Calculated properties

According to OFR2, NiPtSb₂ in P3̄m1 has a calculated Eg of 0.0 eV. At the GW (G₀W₀@PBEsol) level, Ta₃Tl in P4/mmm (at 4.5 GPa) shows a calculated Eg of 0.0 eV. At the HSE level, V3Al in Pm-3n (+0.75% uniaxial strain along [110]) shows a calculated Eg of 0.0 eV. In experiments on unstrained V3Al (A15, Pm-3n), the band gap is 0 eV (a metal, no gap). According to GGA-PBEsol, Au₂ZnGa₂ in P3̄m1 (on the lattice of Pt2ZnGa2) has a calculated Eg of 0.0 eV. At the HISS level, LaAlSi in P-6m2 shows a calculated Eg of 0.0 eV. According to HSE, ScZnInO₄ in Imma has a calculated Eg of 4.1 eV. According to LAK, Pd₃CuGa₂ in P4/mmm has a calculated Eg of 0.0 eV. At the DFT-LDA level, BeCd₂Te₃ in Cc shows a calculated Eg of 1.3 eV.